Task: estimate the DD-r²SCAN result for the Va_Ga-Zr_Ga associate in β-Ga₂O₃ (Ga sites with 4 O ligands, mean bond length 1.84 Å, and 4 O ligands, mean bond length 1.84 Å, net spin moment 2 μB when the charge is +2 and 1 μB when it is +1) (remark: the same atoms are lower as another defect; one charge is never the lowest (negative U); the pair isn't bound at some charges).
Answer: mass-weighted displacement ΔQ between the charge states (+2/+1) 6.99 amu^½ Å and largest displacement of an atom between the charge states (+2/+1) 0.69 Å

Q: What does r²SCAN give for Pb_Zn in B4 OZn (total magnetic moment 0 μB for q = +2 and 1 μB for q = +1)?
A: The mass-weighted displacement ΔQ between the charge states (+2/+1) is 1.80 amu^½ Å and the largest displacement of an atom between the charge states (+2/+1) is 0.18 Å.

Task: estimate the DD-r²SCAN result for the Va_N-O_N associate in β-N₄Si₃ (N sites with 3 Si ligands, mean bond length 1.73 Å, and 3 Si ligands, mean bond length 1.74 Å, net spin moment 1 μB when the charge is -1 and 0 μB when it is -2).
Answer: mass-weighted displacement ΔQ between the charge states (-1/-2) 2.27 amu^½ Å and largest displacement of an atom between the charge states (-1/-2) 0.39 Å

Q: What does DD-r²SCAN give for Cd_C in cubic diamond (C) (total magnetic moment 2 μB for q = 0 and 1 μB for q = -1)?
A: The mass-weighted displacement ΔQ between the charge states (0/-1) is 0.62 amu^½ Å and the largest displacement of an atom between the charge states (0/-1) is 0.04 Å.

Q: What does HISS give for the Sn_Si-N_Si associate in diamond cubic Si (space group Fd-3m, cubic) (total magnetic moment 0 μB for q = +1 and 1 μB for q = 0)?
A: The mass-weighted displacement ΔQ between the charge states (+1/0) is 3.05 amu^½ Å and the largest displacement of an atom between the charge states (+1/0) is 0.38 Å.

Q: What does HSE give for the Mg_Si-Ge_Si associate in 4H-CSi (Si(h) and Si(k) sites, total magnetization 1 μ_B (q = -1) and 0 μ_B (q = -2)) (remark: the pair isn't bound at some charges)?
A: The mass-weighted displacement ΔQ between the charge states (-1/-2) is 0.82 amu^½ Å and the largest displacement of an atom between the charge states (-1/-2) is 0.07 Å.

Q: What does HSE give for the Va_O-C_O associate in m-HfO₂ (O sites with 4 Hf ligands, mean bond length 2.20 Å, and 3 Hf ligands, mean bond length 2.08 Å, net spin moment 1 μB when the charge is -1 and 0 μB when it is -2, metastable geometry at charge -2)?
A: The mass-weighted displacement ΔQ between the charge states (-1/-2) is 3.32 amu^½ Å and the largest displacement of an atom between the charge states (-1/-2) is 0.15 Å.

Q: What does HSE give for Agᵢ in alpha-Al₂O₃ (space group R-3c, rhombohedral) (total magnetic moment 2 μB for q = +3 and 1 μB for q = +2) (remark: the same atoms are lower as another defect)?
A: The mass-weighted displacement ΔQ between the charge states (+3/+2) is 1.33 amu^½ Å and the largest displacement of an atom between the charge states (+3/+2) is 0.14 Å.